Al3Ta (I4/mmm), complex of one Al atom on an Ta site and one Ta vacancy, D022 structure
functional: DFT (PBEsol)
remark: not checked against measurements
binding energy E_b (Ta vacancy and Al on Ta's site, positive means attraction): 0.13 eV

wurtzite OZn (P63mc), fluorine–vacancy defect pair (FO–VZn), charge +1, spin 1, about Cs symmetry, nucleus: Zn with 4 O at 1.94 to 2.01 Å, 2.01 Å from the atom with the most spin, mean of 2 alike, the higher in isotropic coupling's size of 2 such
functional: PBEsol on HSE06 geometries
zinc-67 nuclear quadrupole coupling constant (NQCC): 11.2 MHz
site spin magnetisation (Voronoi-cell integration): 0.017 electrons

O-precovered Ru(0001) (0.25 ML, hcp sites, 2×2), N atom (bonded to 2 C and Hf; one of 2 alike) of intact adsorbed Hf(NMe2)4, coverage 0.99 per nm²
functional: r²SCAN on r²SCAN+rVV10 geometries
ground-state Bader charge of N: -1.28 e
q_Bader(N) with the core hole (hole charge included): -1.19 e
Bader electron gain ΔN of the adsorbate in response to core ionization (overestimates the transferred charge): 0.54

zinc-blende GeSi, strontium replacing germanium (SrGe)
functional: DD-RSH-CAM
remark: a charge may not be stable; not converged with the cell's size
trap level E_t − E_v (2−/1−): 0.77 eV
trap depth E_c − E_t (2−/1−): 0.23 eV